Computed values

Crystal, Case, Method, Remark, "Binding energy of the Rh 3d5/2 photoemission line (zero at the Fermi level, calibrated using one measured line) [eV]", Rh 3d5/2 BE shift from the substrate signal [eV]
uncovered (111) face of rhodium, "surface Rh atom (bonded to 9 Rh, and to C of the adsorbate; 0.1 Å above the adsorbate-free surface's top heavy atom; one of 5 alike) beside the adsorbed product of the step Ru(dmbd)(CO)3 → Ru(dmbd)(CO)2* + CO* (dmbd = 2,3-dimethylbutadiene), coverage 1.01 × 10¹⁴ cm⁻²", RPBE ΔSCF on r2SCAN+rVV10 geometries, "its lab check passed, but had no case like this; the product may have lower forms", 306.91, -0.31